Simulation summary

| compound | space group | theory | bulk elastic modulus [GPa] |
|---|---|---|---|
| Pb2HgSn3S6 (lead mercury tin sulfide) | C2/m, monoclinic | SevenNet-l3i5 (machine-learned potential) | 21 |
| InAlGa2As2Sb2 | Pm, monoclinic | PET-OMAD-S (machine-learned potential) | 54 |
| ZrAgGe2 (zirconium silver germanide) | P4/nmm, tetragonal | PBEsol | 122 |
| Ti-Ag-Al compound Ti2AgAl3 | P3m1, trigonal | PET-OMat-S (machine-learned potential) | 92 |
| AlNbO4 (aluminum niobium oxide) | Pnc2, orthorhombic | SevenNet-l3i5 (machine-learned potential) | 184 |
| InAlTe3 | R32 | PBEsol | 53 |
| Hf-Co-Al-In compound Hf3Co6AlIn2 | Immm, orthorhombic | PBEsol | 178 |
| Ga3AlAsSb3 | Pmm2, orthorhombic | PBEsol | 56 |
| NaAgPbCdCl6 | R3, rhombohedral | PBEsol | 34 |
| Cd2HgZn2S5 (cadmium mercury zinc sulfide) | R3m, rhombohedral | PET-OMAD-S+D3(BJ) (machine-learned potential) | 69 |
| Ga4B2PSb5 | P3m1 | PBEsol | 67 |
| GdScO2 (gadolinium scandium oxide) | R-3m, rhombohedral | SevenNet-l3i5 (machine-learned potential) | 89 |
| Mg-Ir-Pt-In compound Mg4IrPtIn2 | P-6m2, hexagonal | PBEsol | 92 |
| TaCo2B4 | Immm | PBEsol | 317 |
| MgPt2In | Pmm2 | HSE06 | 147 |
| LiPt2Au9 | P-3m1 | PBEsol | 171 |
| TiSi4C5 | P3m1, trigonal | PBEsol | 208 |
| HfTa2C3 (hafnium tantalum carbide) | Immm, orthorhombic | HSE06 | 318 |
| TaNb2Mn3Co3Ga3 | Imm2, orthorhombic | PBEsol | 229 |
| CsInI2 (cesium indium iodide) | R-3m, rhombohedral | LDA | 17 |
| Hg2SSe | I-42d | MACE-MPA-0 (machine-learned potential) | 43 |
| La2CdCuSi2 (lanthanum cadmium copper silicide) | P-6m2, hexagonal | MACE-MPA-0 (machine-learned potential) | 66 |
| TaTiCo6 | P4/mmm | PBEsol | 257 |
| Mo-Al compound Mo2Al3 | C2/m, monoclinic | PBEsol | 167 |